Calculated properties

Calculations on Rb2LiPuF6 (Fm-3m, cubic) with r2SCAN+U yield a mean atoms-in-molecules (AIM) basin volume for Rb of 24.6 Å³, a mean atoms-in-molecules (AIM) basin volume for Li of 3.1 Å³, a mean atoms-in-molecules (AIM) basin volume for Pu of 18.0 Å³ and a mean atoms-in-molecules (AIM) basin volume for F of 15.7 Å³. Calculations on C11H8AgN3O3S (P-1, triclinic) with r2SCAN+rVV10 yield a mean atoms-in-molecules (AIM) basin volume for Ag of 21.5 Å³, a mean atoms-in-molecules (AIM) basin volume for C of 10.0 Å³, a mean atoms-in-molecules (AIM) basin volume for O of 18.4 Å³, a mean atoms-in-molecules (AIM) basin volume for N of 12.7 Å³, a mean atoms-in-molecules (AIM) basin volume for H of 6.0 Å³ and a mean atoms-in-molecules (AIM) basin volume for S of 5.7 Å³.